## Zn₃Cd₂MgS₆ (P3m1), ordering with P3m1 symmetry, 29% of pairs unlike
HSE06 results
energy relative to the P3m1 ordering with 14% unlike pairs: 0.880 meV atom⁻¹